Computed values

At the transition-state theory on optB88-vdW//r²SCAN+rVV10 level, the reaction Cl* + SiMe3(NMe2) → NMe2* + SiMe3Cl (SiMe3(NMe2) = (dimethylamino)trimethylsilane) on β-Si<sub>3</sub>N<sub>4</sub>(0001) surface with 6.0 Cl atoms and 6.0 NH groups per nm² (1.50 nm² slab cell, gas phase at 10 Pa) (remark: r2SCAN+rVV10 missed its lab check on sticking probabilities; the saddle covers only part of the step) shows a Arrhenius activation energy of the reaction from the adsorbed state (250 °C) of 3.57 eV, a log10 of the rate constant of the reaction from the adsorbed state in s⁻¹ (250 °C) of -26.5, a log10 of the reverse rate constant in s⁻¹ (250 °C) of -26.1 and a log10 of the reaction probability per collision (250 °C) of -38.5.

At the transition-state theory on rev-vdW-DF2//r²SCAN+rVV10 level, the reaction O-H* + Mo(NMe2)4 → O-Mo(NMe2)3* + HNMe2 (Mo(NMe2)4 = tetrakis(dimethylamido)molybdenum) at a full inhibitor layer of bis(dimethylamino)dimethylsilane (bound by SiMe2(NMe2)2 + H* → SiC4H12N* + C2H7N; 1.8 per nm²), less one molecule per cell, on amorphous Al2O3 with 7.2 OH per nm² (1.11 nm² cell, gas at 10 Pa) (remark: not checked against measurements; an unconfirmed saddle; its electronic state is in doubt; one patch of a glass that a learned potential made; the slab has a lower form; with estimated vibrations) shows a Arrhenius activation energy of the reaction from the adsorbed state (250 °C) of 0.53 eV and a log10 of the rate constant of the reaction from the adsorbed state in s⁻¹ (250 °C) of 8.0.

According to transition-state theory on r²SCAN+rVV10, the reaction Mo(CO)3(cht·H)* + H2 → MoH(CO)3* + cht·H2 on amorphous SiO2 with 4.1 OH per nm², carrying the product of O-H* + Mo(cht)(CO)3 → O-Mo(CO)3(cht·H)* (1.45 nm² slab cell, gas phase at 10 Pa) (remark: not checked against measurements; one patch of a glass that a learned potential made; the slab has a lower form) has a Arrhenius activation energy of the reaction from the adsorbed state (250 °C) of 1.13 eV, a log10 of the prefactor of the reaction from the adsorbed state in s⁻¹ (250 °C) of 10.5, a log10 of the rate constant of the reaction from the adsorbed state in s⁻¹ (250 °C) of -0.4, a log10 of the reverse rate constant in s⁻¹ (250 °C) of 4.9, a Arrhenius activation energy of desorption of the gaseous product (250 °C) of 1.04 eV and a log10 of the prefactor of desorption of the gaseous product in s⁻¹ (250 °C) of 18.6.

According to transition-state theory on optB88-vdW//r²SCAN+rVV10, the reaction [C2H5O]* + Hf(MeCp)2Me(OMe) → Me* + [C2H5O]Hf(MeCp)2(OMe) (Hf(MeCp)2Me(OMe) = methoxo(methyl)bis(methylcyclopentadienyl)hafnium) at a full inhibitor layer of ethanol (bound by EtOH → C2H5O* + ½ H2; 4.7 per nm²) on bare (111) face of copper (1.48 nm² slab cell, gas phase at 10 Pa) (remark: not checked against measurements; an unconfirmed saddle; with estimated vibrations) has a Arrhenius activation energy of the reaction from the adsorbed state (250 °C) of 1.26 eV, a log10 of the rate constant of the reaction from the adsorbed state in s⁻¹ (250 °C) of 0.6, a log10 of the reverse rate constant in s⁻¹ (250 °C) of -4.9 and a log10 of the reaction probability per collision (250 °C) of -11.2.

According to transition-state theory on rev-vdW-DF2//r²SCAN+rVV10, the reaction Ru(PhEt)(Et-chd) → Ru(PhEt)* + Et-chd* (Ru(PhEt)(Et-chd) = (1-ethyl-1,4-cyclohexadiene)(ethylbenzene)ruthenium) at a full inhibitor layer of (dimethylamino)trimethylsilane (bound by SiMe3(NMe2) → SiC5H14N* + ½ H2; 1.9 per nm²), less one molecule per cell, on bare Ru(0001) (1.57 nm² cell, gas at 10 Pa) (remark: not checked against measurements; from a constrained structure, not a true saddle; the inhibitors move aside, over an unknown barrier; with estimated vibrations) has a Arrhenius activation energy of the reaction from the adsorbed state (250 °C) of 0.68 eV, a log10 of the rate constant of the reaction from the adsorbed state in s⁻¹ (250 °C) of 6.6, a log10 of the reverse rate constant in s⁻¹ (250 °C) of 6.9 and a log10 of the forward rate per site in s⁻¹, ignoring the reverse reaction (250 °C) of 4.1.

At the transition-state theory on rev-vdW-DF2//r²SCAN+rVV10 level, the reaction O-H* + SiMe2(NMe2)2 → O-SiMe2(NMe2)* + HNMe2 (SiMe2(NMe2)2 = bis(dimethylamino)dimethylsilane) on amorphous HfO2 with 6.7 OH per nm² (1.19 nm² cell, gas at 10 Pa) (remark: this method missed its lab check on sticking probabilities; one patch of a glass that a learned potential made) shows a Arrhenius activation energy of the reaction from the adsorbed state (250 °C) of 0.53 eV, a log10 of the rate constant of the reaction from the adsorbed state in s⁻¹ (250 °C) of 5.8, a log10 of the reverse rate constant in s⁻¹ (250 °C) of 2.9 and a log10 of the reaction probability per collision (250 °C) of -6.2.

At the transition-state theory on optB88-vdW//r²SCAN+rVV10 level, the reaction NMe3 → C3H8N* + H* (by C-H scission; NMe3 = trimethylamine) on bare (110) face of tungsten (1.13 nm² slab cell, gas phase at 10 Pa) (remark: r2SCAN+rVV10 missed its lab check on sticking probabilities) shows a Arrhenius activation energy of the reaction from the adsorbed state (250 °C) of 0.52 eV, a log10 of the rate constant of the reaction from the adsorbed state in s⁻¹ (250 °C) of 7.5, a log10 of the reverse rate constant in s⁻¹ (250 °C) of 0.3 and a log10 of the reaction probability per collision (250 °C) of 0.0.

According to transition-state theory on optB88-vdW//r²SCAN+rVV10, the reaction O-H* + SiMe3(NMe2) → O-SiMe3* + HNMe2 (SiMe3(NMe2) = (dimethylamino)trimethylsilane) on O-terminated TiN(111) with 1 ML O on the sites of the next N layer and H on 1/3 of the O atoms (0.93 nm² slab cell, gas phase at 10 Pa) (remark: r2SCAN+rVV10 missed its lab check on sticking probabilities; a higher saddle may lie on the way) has a Arrhenius activation energy of the reaction from the adsorbed state (250 °C) of 1.56 eV, a log10 of the rate constant of the reaction from the adsorbed state in s⁻¹ (250 °C) of -5.1, a log10 of the reverse rate constant in s⁻¹ (250 °C) of -2.1 and a log10 of the reaction probability per collision (250 °C) of -11.3.

At the transition-state theory on r²SCAN+rVV10 level, the reaction N-H* + Ge2H6 → N-GeH3* + GeH4 on amorphous Si<sub>2</sub>N<sub>2</sub>O surface terminated with 1.7 NH<sub>2</sub>, 3.4 OH and 3.4 NH groups per nm² (1.18 nm² slab cell, gas phase at 10 Pa) (remark: this method missed its lab check on sticking probabilities; a higher saddle may lie on the way; an approximate top, which may be no true saddle; its edge-sharing tetrahedra may be unusually reactive; one patch of a glass that a learned potential made; the slab has a lower form; with estimated vibrations) shows a Arrhenius activation energy of the reaction from the adsorbed state (250 °C) of 1.73 eV, a log10 of the prefactor of the reaction from the adsorbed state in s⁻¹ (250 °C) of 11.8, a log10 of the rate constant of the reaction from the adsorbed state in s⁻¹ (250 °C) of -4.8, a log10 of the reverse rate constant in s⁻¹ (250 °C) of -0.5 and a log10 of the reaction probability per collision (250 °C) of -17.3.

At the transition-state theory on r²SCAN+rVV10 level, the reaction HfCl4 → HfCl3* + Cl* at a full inhibitor layer of 3-hexyne (bound by hexyne → C6H9* + ½ H2; 3.3 per nm²), less one molecule per cell, on bare (110) face of molybdenum (1.54 nm² slab cell, gas phase at 10 Pa) (remark: not checked against measurements; from a constrained structure, not a true saddle; the rate leaves out the wait in a deeper state, so may be far too fast; the top may be a constrained point on the way into the layer; with estimated vibrations) shows a Arrhenius activation energy of the reaction from the adsorbed state (250 °C) of 0.24 eV, a log10 of the prefactor of the reaction from the adsorbed state in s⁻¹ (250 °C) of 12.8, a log10 of the rate constant of the reaction from the adsorbed state in s⁻¹ (250 °C) of 10.6, a log10 of the reverse rate constant in s⁻¹ (250 °C) of -4.6 and a log10 of the reaction probability per collision (250 °C) of -1.8.